Calculated properties

Nb2Ir2InBi (I-42d) / r2SCAN meta-GGA / mean atoms-in-molecules (AIM) charge on Nb: 1.37 e / mean atoms-in-molecules (AIM) charge on Ir: -1.64 e / mean atoms-in-molecules (AIM) charge on In: 0.40 e / mean atoms-in-molecules (AIM) charge on Bi: 0.14 e
SrRh3Ga2 (P6/mmm) / r2SCAN meta-GGA / mean atoms-in-molecules (AIM) charge on Sr: 1.39 e / mean atoms-in-molecules (AIM) charge on Rh: -0.71 e / mean atoms-in-molecules (AIM) charge on Ga: 0.36 e
BaAg₂SnTe₃S (P1, No. 1) / r2SCAN+rVV10 / mean atoms-in-molecules (AIM) charge on Ag: 0.20 e / mean atoms-in-molecules (AIM) charge on Ba: 1.47 e / mean atoms-in-molecules (AIM) charge on Sn: 1.00 e / mean atoms-in-molecules (AIM) charge on Te: -0.63 e / mean atoms-in-molecules (AIM) charge on S: -0.96 e
HfZr₂Al (P4/mmm, No. 123) / r2SCAN meta-GGA / mean atoms-in-molecules (AIM) charge on Hf: 0.18 e / mean atoms-in-molecules (AIM) charge on Zr: 0.48 e / mean atoms-in-molecules (AIM) charge on Al: -1.15 e
ScMgRhGa (F4̄3m, No. 216) / r2SCAN meta-GGA / mean atoms-in-molecules (AIM) charge on Sc: 1.50 e / mean atoms-in-molecules (AIM) charge on Mg: 1.58 e / mean atoms-in-molecules (AIM) charge on Rh: -1.94 e / mean atoms-in-molecules (AIM) charge on Ga: -1.15 e
YAl₄ (Imma, No. 74) / r2SCAN meta-GGA / mean atoms-in-molecules (AIM) charge on Y: 1.39 e / mean atoms-in-molecules (AIM) charge on Al: -0.35 e
KGaAsH (P3m1, No. 156) / r2SCAN meta-GGA / mean atoms-in-molecules (AIM) charge on K: 0.79 e / mean atoms-in-molecules (AIM) charge on Ga: 0.76 e / mean atoms-in-molecules (AIM) charge on As: -1.02 e / mean atoms-in-molecules (AIM) charge on H: -0.53 e
Ta₅Mo₄Ni (P4/mmm, No. 123) / r2SCAN meta-GGA / mean atoms-in-molecules (AIM) charge on Ta: 0.65 e / mean atoms-in-molecules (AIM) charge on Mo: -0.58 e / mean atoms-in-molecules (AIM) charge on Ni: -0.95 e
η-Ti₃NiAl₂O / r2SCAN meta-GGA / mean atoms-in-molecules (AIM) charge on Ti: 1.17 e / mean atoms-in-molecules (AIM) charge on Ni: -3.16 e / mean atoms-in-molecules (AIM) charge on Al: 0.57 e / mean atoms-in-molecules (AIM) charge on O: -1.49 e
Sc₂RhAu₆ (C2/m, No. 12) / r2SCAN meta-GGA / mean atoms-in-molecules (AIM) charge on Sc: 1.69 e / mean atoms-in-molecules (AIM) charge on Rh: -0.49 e / mean atoms-in-molecules (AIM) charge on Au: -0.48 e
Rb₂KGaSb₂ (Ibam, No. 72) / r2SCAN+rVV10 / mean atoms-in-molecules (AIM) charge on Rb: 0.74 e / mean atoms-in-molecules (AIM) charge on K: 0.71 e / mean atoms-in-molecules (AIM) charge on Ga: 0.28 e / mean atoms-in-molecules (AIM) charge on Sb: -1.23 e
C3H5ClCu2N4S (C2/c) / r2SCAN+rVV10 / mean atoms-in-molecules (AIM) charge on Cu: 0.71 e / mean atoms-in-molecules (AIM) charge on C: 0.26 e / mean atoms-in-molecules (AIM) charge on N: -0.47 e / mean atoms-in-molecules (AIM) charge on H: 0.05 e / mean atoms-in-molecules (AIM) charge on S: 0.12 e / mean atoms-in-molecules (AIM) charge on Cl: -0.66 e
Ni₂Al₅ (C2/c, No. 15) / r2SCAN meta-GGA / mean atoms-in-molecules (AIM) charge on Ni: -3.84 e / mean atoms-in-molecules (AIM) charge on Al: 1.53 e
β-VO(PO4) (Pnma) / r2SCAN meta-GGA / mean atoms-in-molecules (AIM) charge on V: 2.38 e / mean atoms-in-molecules (AIM) charge on P: 3.90 e / mean atoms-in-molecules (AIM) charge on O: -1.26 e
YAu₈Zn₂ (C2/m, No. 12) / r2SCAN meta-GGA / mean atoms-in-molecules (AIM) charge on Y: 1.85 e / mean atoms-in-molecules (AIM) charge on Au: -0.40 e / mean atoms-in-molecules (AIM) charge on Zn: 0.67 e
KInP₂S₇ (C2, No. 5) / r2SCAN meta-GGA / mean atoms-in-molecules (AIM) charge on K: 0.89 e / mean atoms-in-molecules (AIM) charge on In: 1.47 e / mean atoms-in-molecules (AIM) charge on P: 1.61 e / mean atoms-in-molecules (AIM) charge on S: -0.80 e